Simulation summary

compound, space group, system, functional, remark, result
CaTe3O8, C2/c, -, r2SCAN+rVV10, -, energy of formation -1.6 eV per atom
K₂TiSi₃O₉, R3, -, G₀W₀@r2SCAN, -, "theoretical least direct gap by G0W0, before the exciton 6.65 eV"
ordered HgTe₀.₈S₀.₂, P3m1, -, "HSE06 with spin-orbit coupling where it matters, at 300 K", -, density-of-states mass of the holes in HSE06 0.35 mₑ
Y3Cu4Si4, Immm, -, r2SCAN+rVV10, -, density 5.76 g/cm³; energy above competing phases 10 meV/atom; cohesive energy 5.13 eV/atom; states at Fermi level 0.20 per eV per atom
MgNi₄O₈, R3̄m, "temperature: 300, mass of: Mg, mass: 96.0", "Boltzmann equation in r2SCAN+U, with Mg's mass set to 96", without scattering by spins, "lattice thermal conductivity along b at 300 K by the Boltzmann equation in r2SCAN+U, with one element's mass changed 27.01 W/(m K); lattice thermal conductivity along c at 300 K by the Boltzmann equation in r2SCAN+U, with one element's mass changed 8.40 W/(m K)"
HfP (1 0 0), Fm3̄m, -, r²SCAN, -, surface energy 0.8 J/m²
AgHgAsO₄, Fdd2, -, r²SCAN, -, net moment 0.0 μB per atom
melilite-type Er₂Be₂GeO₇, -, -, r2SCANh, without LO-TO splitting, top optical phonon 1004 cm⁻¹
ordered Ga₀.₂₅Al₀.₇₅N, Pm, -, ensemble Monte Carlo (on r2SCAN's valleys corrected by HSE06), -, fall of the electrons' velocity between the field of its maximum and twice that field 26 %; maximum drift velocity of electrons 2.67 10⁷ cm/s; field at which electrons reach 90% of their maximum velocity 240 kV/cm; electron mobility along the field by Monte Carlo 1300 cm²/(V s); field at the electrons' peak velocity 370 kV/cm; mean energy of electrons at 300 kV/cm 0.239 eV
Ca₄MnFe₃O₁₀, P2₁/c, -, Boltzmann equation in r2SCAN+U, without scattering by spins, ratio of the best direction's lattice thermal conductivity to the worst's at 300 K by the Boltzmann equation in r2SCAN+U 1.16; lattice thermal conductivity in r2SCAN+U at 300 K in the worst direction 3.61 W/(m K); mean lattice thermal conductivity at 300 K by the Boltzmann equation in r2SCAN+U 3.94 W/(m K)
Fe₆CoSi, P4/mmm, -, r²SCAN, -, density 7.68 g/cm³; energy above competing phases 29 meV/atom; cohesive energy 4.82 eV/atom; states at Fermi level 0.53 per eV per atom
Y2AgAl3, R-3m, -, r²SCAN, -, energy of formation -0.5 eV per atom